DFT results

crystal  symmetry  case  method  result
MgZn4SeTe4  Cm  -  GGA-PBEsol  lattice constant a 7.378 Å; lattice constant b 4.273 Å; lattice constant c 17.73 Å; density 5.251 g/cm³; mean distance to the nearest neighbour 2.585 Å; mean distance from Te to its 4 nearest neighbours 2.646 Å
melilite-type ZnSr₂Si₂O₇  -  indium-for-zinc substitution, on 1 of 4 sublattice sites  HSE  lattice constant a 8.113 Å; lattice constant c 5.195 Å; mean distance from the doped site to its 4 nearest neighbours 2.175 Å; change in volume per atom 2.662 %